First-principles data

[r2SCAN ΔSCF on r2SCAN+rVV10 geometries] clean AlN(10-10) surface, surface N atom (bonded to 3 Al, and to Si of the adsorbate; 0.2 Å above the adsorbate-free surface's top heavy atom) beside reacted SiMe3(NMe2) (split into C4H12NSi (on Al and N) and CH3 (on Al)), at a coverage of 1.08/nm² (remark: its lab check passed, but had no case like this; other products may be lower): N 1s XPS peak position on a binding-energy scale zeroed at the adsorbate-free surface's vacuum level and calibrated with one measured line = 402.08 eV, XPS chemical shift of N 1s from the substrate component = 0.98 eV, N 1s initial-state shift vs. the substrate line = 0.83 eV, final-state contribution to the N 1s core-level shift relative to the substrate peak = 0.15 eV
[LC-ωPBE-D3(BJ)/SMD//B3LYP-D4] the aqueous reaction HF + GeH2(SiH3)2 → GeH2F(SiH3) + SiH4, undissociated molecules at 1 mol/L in pure water, no explicit solvent (remark: checked against only a few measurements; the continuum hydrates HF too weakly): reaction free energy at 25 °C = -25.3 kJ mol⁻¹
[scalar-relativistic r2SCAN] isolated neutral Rb–Mo atom pair, energetically most favorable electronic state identified: highest occupied molecular orbital (HOMO) energy at r = 1.4 Å = -3.57 eV, highest occupied molecular orbital (HOMO) energy at r = 1.5 Å = -3.06 eV, highest occupied molecular orbital (HOMO) energy at r = 1.6 Å = -2.97 eV, highest occupied molecular orbital (HOMO) energy at r = 1.8 Å = -2.73 eV, highest occupied molecular orbital (HOMO) energy at r = 2 Å = -3.13 eV, highest occupied molecular orbital (HOMO) energy at r = 2.2 Å = -3.16 eV
[rev-vdW-DF2] Al(CH₃)₃I + ScI₂ → Al(CH₃)₂I + Sc(CH₃)I₂ reaction with all species adsorbed on Al/Sc-terminated Al₃Sc(111) (remark: this method puts whole depositions too far uphill; an adsorbate has partly split): surface reaction energy ΔE, each adsorbate in its own cell = -0.57 eV